First-principles data

orthorhombic NaBF₄ by DD-r2SCANH => theoretical band-gap energy 15.5 eV
orthorhombic ScTiGe [No. 62] by PBEsol (remark: the magnetic order is undecided) => maximum local magnetic moment 0.53 Bohr magnetons, spontaneous magnetization 0.20 T, absolute value of the spin polarization at E_F 11 %, ferromagnetic stabilization energy relative to the lowest competing magnetic order 0.0 meV per magnetic atom
SmSbSe [P4/nmm] by the free ion's multiplets => 300 K effective moment of the f-block ion in the free-ion limit 1.6 Bohr magnetons
monoclinic LaNbO₄ by r2SCAN => shear elastic modulus 39 GPa, Young's modulus of elasticity 104 GPa